Calculated properties

barium-doped ZrO2 in the polar Pca2_1 phase, Ba on 3.12% of cation sites with compensating V_O on 1.56% of O sites, (001) film, +3% biaxial strain, one Zr31BaO63 SQS, lowest-barrier unconstrained switching path found, 32 f.u. by HSE06 on r2SCAN+rVV10 geometries (remark: not checked against measurements) => ferroelectric switching energy barrier 46.0 meV per formula unit
wurtzite AlN alloyed with Cr at 8.33% of the cation sites, unstressed, one Al44Cr4N48 SQS, uniform polarity inversion across the flat-layer hexagonal state by PBEsol (remark: not checked against measurements; an electronic state is unsure) => ferroelectric switching energy barrier 137.1 meV per formula unit, ΔE between final and initial polarization states, E_final − E_initial, with dopants kept on their original sites -0.2 meV per formula unit
gadolinium-doped ZrO2 in the polar Pca2_1 phase, Gd on 6.25% of cation sites with compensating V_O on 1.56% of O sites, uniform switching with polar-spacer interchange, (111) film, ε_biax = -2%, one quasirandom Zr30Gd2O63 cell by r2SCAN+rVV10 (remark: not checked against measurements; the polar phase is strongly distorted) => ferroelectric switching energy barrier 26.1 meV per formula unit, ΔE between final and initial polarization states, E_final − E_initial, with dopants kept on their original sites 14.5 meV per formula unit, c-axis spontaneous polarization, half the polarization change on switching 43.6 μC/cm², out-of-plane spontaneous polarization 25.9 μC/cm²
wurtzite Al0.67Sc0.33N alloyed with Ga at 8.33% of the cation sites, (0001) film, +1% biaxial strain, one Al28Sc16Ga4N48 SQS, lowest-barrier unconstrained switching path found, 48 f.u. by HSE06 on r2SCAN+rVV10 geometries (remark: not checked against measurements) => ferroelectric switching energy barrier 57.0 meV per formula unit
wurtzite AlN alloyed with Ca and Ge at 8.33% and 8.33% of the cation sites, respectively, fully relaxed, one Al40Ca4Ge4N48 SQS, lowest unconstrained polarization switching pathway found for 48 f.u. by HSE06 on r2SCAN+rVV10 geometries (remark: not checked against measurements) => ferroelectric switching energy barrier 76.1 meV per formula unit
boron-doped wurtzite AlN (16.7% of cation sites) with dopants only in alternate basal planes, Al40B8N48 cell relaxed to zero stress, P reversal in 48 f.u., lowest-energy path obtained with no constraints imposed by HSE06 on r2SCAN+rVV10 geometries (remark: not checked against measurements) => ferroelectric switching energy barrier 78.6 meV per formula unit
polar orthorhombic (Pca21) HfO2, +3% biaxially strained (111) film, homogeneous polarization reversal along the T-phase path by PBEsol (remark: not checked against measurements; the tetragonal structure is no minimum here, so the path may pass by others) => ferroelectric switching energy barrier 48.2 meV per formula unit, c-axis spontaneous polarization, half the polarization change on switching 45.0 μC/cm²
polar Pca2₁ phase of HfO2 with 6.25 cat.% Sr and compensating vacancies on 3.12% of O sites, the Sr filling adjacent cation planes perpendicular to b in turn, Hf30Sr2O62 cell at zero stress, coherent polarization reversal in which polar layers become spacers and vice versa by LDA (remark: not checked against measurements) => ferroelectric switching energy barrier 88.2 meV per formula unit, ΔE between final and initial polarization states, E_final − E_initial, with dopants kept on their original sites 48.1 meV per formula unit, c-axis spontaneous polarization, half the polarization change on switching 46.7 μC/cm²